crystal; space group; system; theory; result
Ti4MnCr; Cmme; 2 + 2 superlattice; PET-OMat-S (machine-learned potential); volume 15 Å³/atom
TiNbAl₂ intermetallic; #123; 1/1 superlattice; PET-OMat-S (machine-learned potential); formation energy -0.4 eV/atom
zirconium copper arsenide Zr₂CuAs₂; #194; -; optB88-vdW; calculated band gap 0.0 eV
ZrSnSi2O8; I-4; 1 + 1 superlattice; DD-RSH-CAM; median energy of the optical transitions 13.07 eV
AlInGaScN₄; #1; 2/2 superlattice; HSE06+BSE; "reflectance at 589 nm 18.62 %; refractive index at 589 nm 2.518"
Hf3Ti3Al2; Pmm2; 1 + 1 superlattice; DFT (r2SCAN); density of states within about 0.4 eV of the Fermi level 0.853 states/eV per atom
MnAl₂Ga intermetallic; #194; -; DFT (r2SCAN); magnetic moment 0.5 μB/atom
Cu₂NiCoNbTi; #156; 1/1 superlattice; MACE-MPA-0 (machine-learned potential); formation energy -0.1 eV/atom